Calculated properties

| crystal | space group | lab value | theory | result |
|---|---|---|---|---|
| Bi$_2$Te$_3$ | R-3m | a = 4.38, c = 30.57 Å, density = 7.73 g/cm³ (298 K) | r2SCAN | lattice constant a 4.437 Å; c-axis lattice parameter 29.58 Å; mass per unit volume 7.909 g cm⁻³; average nearest-neighbour interatomic distance 3.145 Å |
| UCu$_2$Ge$_2$ | P4/nmm | UCu2Ge2 (ThCr2Si2 type, I4/mmm): ordered moment = 1.6 μB (for U) | rev-vdW-DF2 | N(E) within ~0.2 eV of E$_F$ 1.436 states/eV per atom; spin polarization near the Fermi level 78.67 %; largest single-site spin moment (m$_{max}$) 2.112 μ_B |
| Sr$_2$ZrSnO$_6$ | Fm-3m | - | MACE-MPA-0 (machine-learned potential) | V/N 14 Å^3/atom |
| ZrAuF$_6$ | Fm-3m | - | LDA | calculated band gap 0.0 eV |